Calculated properties

Task: estimate the PBE result for PdIr$_{3}$Ge$_{2}$Si$_{2}$ (space group Pm).
Answer: crystallographic density D$_{x}$ 11.91 g cm⁻³, mean distance to the closest neighbouring atom 2.450 Å, lattice parameter a 5.571 Å, b-axis length 3.507 Å, c-axis length 6.309 Å and angle β between the conventional lattice vectors a and c 90.52 °

Q: What does PBE give for In$_{4}$P$_{3}$Sb (space group P3m1)?
A: The crystallographic density D$_{x}$ is 4.860 g cm⁻³, the mean distance to the closest neighbouring atom is 2.616 Å, the lattice parameter a is 4.321 Å, the c-axis length is 14.24 Å and the average distance from the P site to its 4 nearest neighbors is 2.612 Å.

Task: estimate the r²SCAN result for NbGeSiO$_{6}$ (space group P2).
Answer: crystallographic density D$_{x}$ 3.122 g cm⁻³, mean distance to the closest neighbouring atom 1.687 Å, lattice parameter a 4.814 Å, b-axis length 6.394 Å, c-axis length 5.494 Å and angle β between the conventional lattice vectors a and c 114.4 °

Q: What does PBEsol give for Ta2NbWS8 (space group P-1)?
A: The crystallographic density D$_{x}$ is 6.427 g cm⁻³, the mean distance to the closest neighbouring atom is 2.391 Å, the lattice parameter a is 5.957 Å, the b-axis length is 6.523 Å, the c-axis length is 6.786 Å and the average distance from the S site to its 3 nearest neighbors is 2.416 Å.

Q: What does PBEsol give for B1 indium nitride?
A: The crystallographic density D$_{x}$ is 8.510 g cm⁻³, the mean distance to the closest neighbouring atom is 2.325 Å, the lattice parameter a is 4.650 Å and the average distance from the N site to its 8 nearest neighbors is 2.566 Å.
As measured, InN (P63mc) has a density of 6.89 g/cm³ (298 K, Archimedean displacement).

Task: estimate the PBE result for HfZr2NbO8 (space group Pmm2).
Answer: crystallographic density D$_{x}$ 7.150 g cm⁻³, mean distance to the closest neighbouring atom 2.065 Å, lattice parameter a 3.600 Å, b-axis length 3.600 Å, c-axis length 10.43 Å and average distance from the Nb site to its 4 nearest neighbors 2.047 Å

Q: What does PBEsol give for SrZnH$_{2}$F$_{2}$ (space group Cmmm)?
A: The crystallographic density D$_{x}$ is 3.716 g cm⁻³, the mean distance to the closest neighbouring atom is 2.062 Å, the lattice parameter a is 7.152 Å, the b-axis length is 7.428 Å, the c-axis length is 3.247 Å and the average distance from the Sr site to its 6 nearest neighbors is 2.367 Å.

Task: estimate the r²SCAN result for GaAlO3 (space group Cm).
Answer: crystallographic density D$_{x}$ 4.821 g cm⁻³, mean distance to the closest neighbouring atom 1.824 Å, lattice parameter a 12.04 Å, b-axis length 2.975 Å, c-axis length 5.737 Å and angle β between the conventional lattice vectors a and c 103.9 °

Task: estimate the PBEsol result for ZrZn2Al (space group P4/mmm).
Answer: crystallographic density D$_{x}$ 6.371 g cm⁻³, mean distance to the closest neighbouring atom 2.831 Å, lattice parameter a 4.004 Å, c-axis length 4.047 Å and average distance from the Al site to its 12 nearest neighbors 2.842 Å

Q: What does PBEsol give for Hg$_{4}$ZnS$_{2}$Se$_{3}$ (space group Imm2)?
A: The crystallographic density D$_{x}$ is 7.444 g cm⁻³, the mean distance to the closest neighbouring atom is 2.493 Å, the lattice parameter a is 4.187 Å, the b-axis length is 20.97 Å, the c-axis length is 5.938 Å and the average distance from the Hg site to its 4 nearest neighbors is 2.615 Å.

Task: estimate the PBEsol result for InBNAs (space group R3m).
Answer: crystallographic density D$_{x}$ 6.031 g cm⁻³, mean distance to the closest neighbouring atom 1.833 Å, lattice parameter a 3.451 Å, c-axis length 17.19 Å and average distance from the As site to its 3 nearest neighbors 2.134 Å

Task: estimate the PBEsol result for LuAl3O6 (space group R3).
Answer: crystallographic density D$_{x}$ 6.118 g cm⁻³, mean distance to the closest neighbouring atom 1.902 Å, lattice parameter a 5.001 Å, c-axis length 13.23 Å and average distance from the Lu site to its 6 nearest neighbors 2.232 Å

Q: What does PBEsol give for CoPdSi$_{2}$ (space group P4/mmm)?
A: The crystallographic density D$_{x}$ is 7.613 g cm⁻³, the mean distance to the closest neighbouring atom is 2.455 Å, the lattice parameter a is 2.811 Å, the c-axis length is 6.114 Å and the average distance from the Pd site to its 14 nearest neighbors is 2.741 Å.

Task: estimate the PBEsol result for VMoN2 (space group P-3m1).
Answer: crystallographic density D$_{x}$ 7.958 g cm⁻³, mean distance to the closest neighbouring atom 2.081 Å, lattice parameter a 2.782 Å, c-axis length 5.446 Å and average distance from the V site to its 6 nearest neighbors 2.055 Å

Q: What does PBE give for InGaAl2Se6 (space group R3)?
A: The crystallographic density D$_{x}$ is 5.199 g cm⁻³, the mean distance to the closest neighbouring atom is 2.579 Å, the lattice parameter a is 6.637 Å, the c-axis length is 17.89 Å and the average distance from the Se site to its 4 nearest neighbors is 2.655 Å.

Task: estimate the PBE result for Na$_{4}$PNI$_{2}$ (space group P3m1).
Answer: crystallographic density D$_{x}$ 3.012 g cm⁻³, mean distance to the closest neighbouring atom 2.681 Å, lattice parameter a 4.341 Å, c-axis length 13.20 Å and average distance from the I site to its 6 nearest neighbors 3.225 Å

Q: What does PBEsol give for Hf$_{2}$As$_{2}$S (space group P$\bar{3}$m1)?
A: The crystallographic density D$_{x}$ is 8.462 g cm⁻³, the mean distance to the closest neighbouring atom is 2.612 Å, the lattice parameter a is 3.662 Å, the c-axis length is 9.108 Å and the average distance from the As site to its 4 nearest neighbors is 2.836 Å.

Task: estimate the PBE+D3(BJ) result for Cd$_{2}$SbCl (space group R3m).
Answer: crystallographic density D$_{x}$ 4.839 g cm⁻³, mean distance to the closest neighbouring atom 2.764 Å, lattice parameter a 4.719 Å and average distance from the Sb site to its 4 nearest neighbors 2.734 Å

Task: estimate the PBEsol result for BaCaBi (space group I4/mmm).
Answer: crystallographic density D$_{x}$ 5.931 g cm⁻³, mean distance to the closest neighbouring atom 3.262 Å, lattice parameter a 4.892 Å, c-axis length 18.08 Å and average distance from the Ba site to its 8 nearest neighbors 3.512 Å

Q: What does PBE give for Ge$_{2}$SeTe (space group R$\bar{3}$m)?
A: The crystallographic density D$_{x}$ is 5.908 g cm⁻³, the mean distance to the closest neighbouring atom is 2.884 Å, the lattice parameter a is 4.124 Å, the c-axis length is 20.15 Å and the average distance from the Ge site to its 6 nearest neighbors is 2.915 Å.

Task: estimate the LDA result for HfNbO6Pb2 (space group P4/mmm, tetragonal).
Answer: crystallographic density D$_{x}$ 9.803 g cm⁻³, mean distance to the closest neighbouring atom 2.178 Å, lattice parameter a 4.043 Å, c-axis length 8.100 Å and average distance from the Nb site to its 6 nearest neighbors 2.012 Å

Task: estimate the PBEsol result for Zn$_{3}$HgTe$_{4}$ (space group R3m).
Answer: crystallographic density D$_{x}$ 6.369 g cm⁻³, mean distance to the closest neighbouring atom 2.649 Å, lattice parameter a 4.368 Å, c-axis length 42.94 Å and average distance from the Zn site to its 4 nearest neighbors 2.648 Å

Task: estimate the PBEsol result for GaAlCO (space group P6$_{3}$mc).
Answer: crystallographic density D$_{x}$ 4.902 g cm⁻³, mean distance to the closest neighbouring atom 1.930 Å, lattice parameter a 3.120 Å, c-axis length 10.02 Å and average distance from the Ga site to its 6 nearest neighbors 2.153 Å

Task: estimate the PBE+D3(BJ) result for CuSnO2 (space group Imma) (remark: not the ground state).
Answer: crystallographic density D$_{x}$ 5.322 g cm⁻³, mean distance to the closest neighbouring atom 2.025 Å, lattice parameter a 5.375 Å, b-axis length 5.467 Å, c-axis length 9.100 Å and average distance from the Cu site to its 4 nearest neighbors 1.951 Å